Simulation summary

Q: What does DFT (r2SCAN) give for yttrium rhodium copper silicide (Y2Rh2CuSi3) in Amm2, No. 38?
A: The σ_abs/V for a small spherical nanoparticle in water at λ = 400–700 nm is 21 μm²/μm³ and the σ_abs/V for a small spherical nanoparticle in water at λ = 700–1350 nm is 6.1 μm²/μm³.

Task: estimate the r²SCAN+rVV10 result for thallium neptunium telluride (Tl2NpTe3) in C2/m, No. 12.
Answer: electron band mass 8.70 m_0

Task: estimate the DFT (r2SCAN) result for intermetallic TaCrGa in Imma, No. 74.
Answer: N(E_F) with SOC 0.60 per eV per atom

Q: What does r²SCAN+rVV10 give for yttrium scandium antimonide (Y3ScSb4) in Cmmm, No. 65?
A: The average partial charge on yttrium by Bader partitioning is 1.73 e, the average partial charge on scandium by Bader partitioning is 1.61 e and the average partial charge on antimony by Bader partitioning is -1.70 e.

Q: What does r²SCAN+rVV10 give for C10H10Br2CdN2 in Pnnm, No. 58?
A: The shortest H–C bond length is 1.08 Å, the shortest N–C bond length is 1.34 Å, the shortest N–Cd bond length is 2.32 Å and the shortest Cd–Br bond length is 2.80 Å.

Q: What does DFT (r2SCAN) give for silver rhodium fluoride (Ag3RhF6) in P21/c, No. 14?
A: The Pugh ratio (K/G) is 7.24, the speed of longitudinal sound waves is 3.33 km s⁻¹, the shear sound velocity is 1.14 km s⁻¹, the average acoustic velocity is 1.29 km s⁻¹, the characteristic Debye temperature Θ is 160 K and the minimal lattice thermal conductivity (k_min) is 0.54 W/mK.

Q: What does DFT (r2SCAN) give for barium fluoride (BaF3) in P21/m, No. 11?
A: The hole effective mass along b is 6.7 m_0, the hole effective mass along [10−1] is 7.5 m_0 and the effective mass of holes at an angle of 21° to [101] is 18 m_0.

Task: estimate the DFT (r2SCAN) result for silver plutonium fluoride (AgPuF6) in R-3, No. 148.
Answer: cell volume per atom 18.4 A^3/atom